DFT results

Compound & Symmetry & Theory & Result \\
\hline
Cu$_{4}$AgRu$_{3}$ & Cm & SOGGA & density of states within about 0.2 eV of the Fermi level 0.789 states/eV per atom \\
NiPd$_{3}$Ti$_{2}$Ge$_{3}$ & Amm2 & rev-vdW-DF2 & density of states within about 0.2 eV of the Fermi level 0.965 states/eV per atom \\
Ga$_{3}$CoSc$_{3}$Ge$_{2}$ & P$\bar{6}$2m & AM05 & density of states within about 0.2 eV of the Fermi level 0.316 states/eV per atom \\
RuY & P6$_{3}$/mmc & WC & density of states within about 0.2 eV of the Fermi level 0.430 states/eV per atom; mean Fermi velocity 6.448 10⁵ m/s \\